DFT results

MoTi (space group Cmmm), shear strain of +3.6% between the [100] and [010] directions; GGA-PBEsol; lowest zone-centre optic mode frequency (negative when imaginary) 174.6 cm-1
FeBr3 (ferric bromide) (space group R-3); rVV10; lowest zone-centre optic mode frequency (negative when imaginary) 56.84 cm-1
SnSiC2 (space group P3m1), -2.25% biaxial strain in the (0001) plane; GGA-PBEsol; lowest zone-centre optic mode frequency (negative when imaginary) 162.7 cm-1
SnSi3 (space group R3m), uniaxial [11-20] strain of +1.5%; AM05; lowest zone-centre optic mode frequency (negative when imaginary) 76.11 cm-1
SnGe2Si3N8 (space group Pm), at 15 GPa; GGA-PBEsol; lowest zone-centre optic mode frequency (negative when imaginary) 44.32 cm-1; orientationally averaged electronic relative permittivity ε_r,∞ 5.174; mean long-wavelength refractive index 2.275
In2SeS (space group R3m), +0.75% biaxial strain in the (0001) plane; optB88-vdW; lowest zone-centre optic mode frequency (negative when imaginary) 41.41 cm-1
HgCdS2 (space group P3m1), +2.4% equibiaxial strain in (10-10); PET-MAD-S 1.6 (machine-learned potential); lowest zone-centre optic mode frequency (negative when imaginary) 32.50 cm-1
CdPbI4 (space group P3m1); PBE+D3(BJ); lowest zone-centre optic mode frequency (negative when imaginary) 15.76 cm-1; orientationally averaged electronic relative permittivity ε_r,∞ 5.859; mean long-wavelength refractive index 2.421
Al2GaSb3 (space group P3m1), uniaxial ε_[0001] = +2.4%, ε_⊥ = 0; GGA-PBE; lowest zone-centre optic mode frequency (negative when imaginary) 44.36 cm-1
cubic CsPbBr3 (space group Pm-3m), +3% shear strain between [110] and [001]; CHGNet 0.3.0+D3(BJ) (machine-learned potential); lowest zone-centre optic mode frequency (negative when imaginary) -26.56 cm-1
C15 Al2Sc; PET-MAD-S 1.6 (machine-learned potential); lowest zone-centre optic mode frequency (negative when imaginary) 195.4 cm-1
Al2CuRu (space group P4/mmm), -3% equibiaxial strain in (100); r2SCAN meta-GGA; lowest zone-centre optic mode frequency (negative when imaginary) 161.5 cm-1
SbTe2I (space group Pmma); PET-MAD-S 1.6 (machine-learned potential); lowest zone-centre optic mode frequency (negative when imaginary) 14.90 cm-1
HCdOCl (space group P63mc), +2.4% uniaxial strain along [11-20]; GGA-PBE; lowest zone-centre optic mode frequency (negative when imaginary) 14.60 cm-1; orientationally averaged electronic relative permittivity ε_r,∞ 3.484; mean long-wavelength refractive index 1.867
Fe3Bi3S8 (space group R-3m); MACE-MPA-0 (machine-learned potential); lowest zone-centre optic mode frequency (negative when imaginary) 32.00 cm-1
GeSi7 (space group P-43m); GFN1-xTB (tight binding); lowest zone-centre optic mode frequency (negative when imaginary) 99.53 cm-1